Simulation summary

Q: What does HSE06 give for an O vacancy with added H near the interface of SiO2 on the polar faces of 4H-SiC (0.9 Å from interface 1 on the amorphous SiO₂ side, Si-face (0001) 4H-SiC/SiO₂ interface) (remark: one site in one model; not checked against measurements)?
A: The passivation energy E_pass vs. H₂ molecules at EF = Ev + Eg/2 of 4H-SiC (exothermic if negative) is 0.06 eV.

Task: estimate the PBEsol ΔSCF on r2SCAN+rVV10 geometries result for an O atom (in C5H7O2; bonded to C, and to Hf of the surface; accepting an H bond from O; one of 2 alike) of reacted acetylacetone (enol) (split into C5H7O2 (on Hf) and H (on O)) on hydroxylated m-HfO₂(1̄11) slab with 2.3 singly coordinated and 2.3 bridge-bonded OH groups per nm² of surface (θ = 0.76 nm⁻²) (remark: its lab check passed, but had no case like this; other products may be lower).
Answer: O 1s XPS peak position on a binding-energy scale zeroed at the adsorbate-free surface's vacuum level and calibrated with one measured line 536.81 eV and O 1s binding energy shift relative to the substrate peak 1.46 eV

Task: estimate the r2SCAN result for an extra Al atom in amorphous LaAlO3 (charge +1, mean over cells) (remark: a learned potential made the glass; a saddle is unconfirmed).
Answer: QTAIM charge of Al at the transition state of migration 1.21 e, total magnetic moment at the transition state of migration 0 Bohr magnetons, distance between Al and the closest neighboring atom in the activated state of migration 1.77 Å and strain energy of the amorphous host at the migration saddle point 4.53 eV

Task: estimate the ωB97M-V//ωB97X-D3(BJ) result for ion-pair production in the gas phase (e + IrF₅ → IrF₄⁺ + F⁻ + e) (remark: not checked against measurements; a ground state's spin is unsure).
Answer: 0 K thermochemical limit for the reaction 10.81 eV

Q: What does transition-state theory on HSE06-D3(BJ)//r2SCAN+rVV10 give for tricarbonyl(trimethylenemethane)ruthenium adsorbed on a full inhibitor layer of ethanol (bound by EtOH + OH* → C2H5O* + H2O; 5.4 per nm²), less one molecule per cell, on amorphous Al₂O₃ film surface with an areal OH density of 7.2/nm² (1.11 nm² supercell) (remark: not checked against measurements; one patch of a glass that a learned potential made; the slab has a lower form; with estimated vibrations)?
A: The Arrhenius activation energy for molecular desorption (250 °C) is 0.77 eV, the log10 of the first-order rate constant for molecular desorption in s⁻¹ at 150 °C is 9.5, the log10 of the first-order rate constant for molecular desorption in s⁻¹ at 250 °C is 11.3 and the log10 of the first-order rate constant for molecular desorption in s⁻¹ at 350 °C is 12.4.

Task: estimate the rev-vdW-DF2 result for OsO₄/Cu(111), clean surface (molecular adsorption, coverage 1.14 nm⁻²).
Answer: shortest Os_ads–Cu_surf bond distance 2.76 Å

Q: What does HSE06-D3(BJ)//r2SCAN+rVV10 give for the etch step (*O)2SiF2 + HF(g) → (*O)SiF3 + *OH (HF breaking the Si-O back bond; once the site has reacted with 1 HF) on OH-terminated a-SiO₂, 4.1 OH/nm² (initial bond lengths at one Si site: Si–F 1.57 and 1.57 Å, Si–O 1.61 and 1.61 Å, cell area 1.45 nm²) (remark: not checked against measurements; one patch of a glass that a learned potential made; one site of one small amorphous model; the surface is metastable, as it has a lower form)?
A: The reactant adsorption energy before reaction (negative means binding) is -0.68 eV, the reaction energy with the separated reactants as the zero of energy is -0.50 eV and the reaction energy ΔE = E(product) − E(separated reactants), most favorable site found is -0.56 eV.

Q: What does CCSD(T)//ωB97X-D3(BJ) give for the unimolecular decomposition of BCl₃(g) to BCl₂(g) and Cl(g) (remark: not checked against measurements)?
A: The D_0 is 5.04 eV.